Computed values

| Crystal | Space group | Case | Functional | Remark | Result |
|---|---|---|---|---|---|
| AlMoNbC | P-3m1, No. 164 | - | rev-vdW-DF2 | - | density of states within about 0.2 eV of the Fermi energy 0.392 states/eV per atom |
| Ta5AgIn4 | P4/mmm | - | r2SCAN | - | density of states within about 0.2 eV of the Fermi energy 0.532 states/eV per atom |
| Ag2CeN2 | P-3m1 | +2.4% biaxial strain in the (0001) plane | r2SCAN-L | - | density of states within about 0.2 eV of the Fermi energy 0.086 states/eV per atom; elastic strain energy 8.802 meV per atom; mean in-plane normal stress in the tension-positive convention 4.111 GPa |
| Ta7Ti | P4/mmm, No. 123 | +2% uniaxial strain parallel to [001] | MS-PBEl | - | density of states within about 0.2 eV of the Fermi energy 1.552 states/eV per atom |
| Au2LaGeSb | P4/nmm, No. 129 | at the lattice parameters of LaPd2GeSb | SCAN | - | density of states within about 0.2 eV of the Fermi energy 0.281 states/eV per atom |
| Al3CoNb2 | R-3m, No. 166 | - | PBEsol | - | density of states within about 0.2 eV of the Fermi energy 0.801 states/eV per atom; polycrystalline shear modulus in the Voigt-Reuss-Hill approximation 107.1 GPa; Young's modulus E in the Hill approximation 266.0 GPa; stiffness matrix element C11 310.1 GPa; stiffness matrix element C12 81.49 GPa; stiffness matrix element C13 114.3 GPa |
| PtP | R-3m | -3% biaxial strain in the (0001) plane | optB88-vdW | - | density of states within about 0.2 eV of the Fermi energy 0.500 states/eV per atom; Fermi velocity averaged over the Fermi surface 6.258 10⁵ m/s |
| Pd2PtCoSi5 | P3m1, No. 156 | - | HSEsol | - | density of states within about 0.2 eV of the Fermi energy 0.285 states/eV per atom |
| Y5OSe4 | I4/m, No. 87 | - | r2SCAN+D3(BJ)-ATM | - | density of states within about 0.2 eV of the Fermi energy 0.512 states/eV per atom |
| Pt3Ge | P63/mmc, No. 194 | - | MS-PBEl | - | density of states within about 0.2 eV of the Fermi energy 0.737 states/eV per atom |
| Cu2NiCoLa2Si4 | P4mm, No. 99 | - | r2SCAN | doubtful | density of states within about 0.2 eV of the Fermi energy 0.496 states/eV per atom |
| Ru | Im-3m | - | AM05 | - | density of states within about 0.2 eV of the Fermi energy 1.868 states/eV per atom; Fermi velocity averaged over the Fermi surface 3.836 10⁵ m/s; energy relative to fcc 553.1 meV per atom |
| Nb3MoAl2C2 | P3m1 | - | PBEsol | - | density of states within about 0.2 eV of the Fermi energy 0.383 states/eV per atom; polycrystalline shear modulus in the Voigt-Reuss-Hill approximation 122.6 GPa; Young's modulus E in the Hill approximation 301.9 GPa; stiffness matrix element C11 332.9 GPa; stiffness matrix element C12 88.32 GPa; stiffness matrix element C13 134.6 GPa |
| ZrHfSi2As2 | P4mm, No. 99 | - | HSE06 | - | density of states within about 0.2 eV of the Fermi energy 0.256 states/eV per atom |
| AgCu | P4/mmm | -2.25% uniaxial strain along [110], other dimensions held | PBEsol | - | density of states within about 0.2 eV of the Fermi energy 0.276 states/eV per atom; Fermi velocity averaged over the Fermi surface 10.19 10⁵ m/s; elastic strain energy 4.196 meV per atom; applied uniaxial stress (σ > 0 for tension) -4.136 GPa |
| ordered Cd0.8Hg0.2O | C2/m, No. 12 | - | PBEsol | doubtful: the average over energy may be far from the value at the Fermi level itself, and can even change the other way | density of states within about 0.2 eV of the Fermi energy 0.294 states/eV per atom |
| Ga2ZnV | I-4m2, No. 119 | +1.2% uniaxial strain parallel to [001] | PBEsol | - | density of states within about 0.2 eV of the Fermi energy 0.477 states/eV per atom; Fermi velocity averaged over the Fermi surface 3.764 10⁵ m/s; elastic strain energy 1.241 meV per atom; applied uniaxial stress (σ > 0 for tension) 2.450 GPa |
| TiNb2GeC4 | P3m1, No. 156 | - | vdW-DF3-opt2 | - | density of states within about 0.2 eV of the Fermi energy 0.457 states/eV per atom |
| IrGe | P63mc, No. 186 | - | MVS | - | density of states within about 0.2 eV of the Fermi energy 0.417 states/eV per atom; Fermi velocity averaged over the Fermi surface 6.993 10⁵ m/s |
| TiNb5Ge3 | R3 | - | r2SCAN | - | density of states within about 0.2 eV of the Fermi energy 0.493 states/eV per atom |
| PbHgDy | F-43m, No. 216 | - | PBEsol+SOC | - | density of states within about 0.2 eV of the Fermi energy 2.486 states/eV per atom; maximum local spin moment 4.330 μB; maximum absolute site-resolved orbital moment m_orb 3.386 μB |
| Mo2TaS2Se4 | P3m1, No. 156 | - | r2SCAN+D3(BJ) | - | density of states within about 0.2 eV of the Fermi energy 0.286 states/eV per atom |
| TiPt2Al5 | P2/m | - | r2SCAN+rVV10 | - | density of states within about 0.2 eV of the Fermi energy 0.482 states/eV per atom |
| Ga4Pt2CoCa | R-3m, No. 166 | - | MS-B86bl | - | density of states within about 0.2 eV of the Fermi energy 0.362 states/eV per atom; DOS spin polarization near E_F -9.12 %; maximum local spin moment 1.285 μB |
| ZnCs2Cl3F2 | Amm2, No. 38 | -0.5% uniaxial strain parallel to [010] | r2SCAN | - | density of states within about 0.2 eV of the Fermi energy 0.980 states/eV per atom |
| uranium dialuminide (UAl2) | Fd-3m, No. 227 | - | r2SCAN | - | density of states within about 0.2 eV of the Fermi energy 1.433 states/eV per atom; DOS spin polarization near E_F 59.52 %; maximum local spin moment 2.413 μB |
| W2N | P-31m | on the lattice of Cr2N | OFR2 | - | density of states within about 0.2 eV of the Fermi energy 0.399 states/eV per atom |
| AgTiHf | I4mm, No. 107 | - | HSE06 | - | density of states within about 0.2 eV of the Fermi energy 0.307 states/eV per atom; Fermi velocity averaged over the Fermi surface 5.678 10⁵ m/s |
| Zr4Mg5 | I4/mmm, No. 139 | (110) biaxial strain, ε = -2% | PBEsol | - | density of states within about 0.2 eV of the Fermi energy 0.736 states/eV per atom; elastic strain energy 5.245 meV per atom; mean in-plane normal stress in the tension-positive convention -2.045 GPa |
| Mg3TiRh4 | P4/mmm | +3.6% uniaxial strain along [001] | LDA | - | density of states within about 0.2 eV of the Fermi energy 0.398 states/eV per atom |
| CuIr3N | Pm-3m, No. 221 | - | WC | - | density of states within about 0.2 eV of the Fermi energy 0.684 states/eV per atom |
| Au6NiPd | I4/mmm, No. 139 | (001) biaxial strain, ε_∥ = +2%, ε_⊥ = 0 | LDA | - | density of states within about 0.2 eV of the Fermi energy 0.511 states/eV per atom |